Computed values

As measured, unstrained InGaZnO4 (phase not stated) has a band gap of 3.4 eV. DFT (r2SCAN) predicts that InGaZnO$_4$ (space group R3m, rhombohedral) (+0.5% biaxial strain in the (10-10) plane) has a computed energy band gap of 1.68 eV.
DFT (LDA) gives Ba2GaAl7 (space group P-4m2) a computed energy band gap of 0.00 eV.
GW (G0W0@HSE06) predicts that CdGeBr$_4$ (space group C2/m, monoclinic) has a computed energy band gap of 4.04 eV.
hybrid DFT (HSE06) gives WS$_3$ (space group P4/ncc, tetragonal) (remark: doubtful: it relaxed to a cell whose proportions differ from the given one's by over 8%) a computed energy band gap of 1.83 eV.
DFT (r2SCAN) gives K$_2$BaSnI$_6$ (space group R3, rhombohedral) (+1.6% uniaxial strain along [11-20]) a computed energy band gap of 3.21 eV.
vdW-DF3-opt2 gives Ga5P4Sb (space group I-4m2) a computed energy band gap of 0.58 eV.
HSEsol gives Y$_2$Au$_2$Te (space group P-6m2, hexagonal) a computed energy band gap of 0.00 eV.
B3PW91 predicts that InAlSb2 (space group R3m) (+0.75% biaxial strain in the (0001) plane) has a computed energy band gap of 1.31 eV.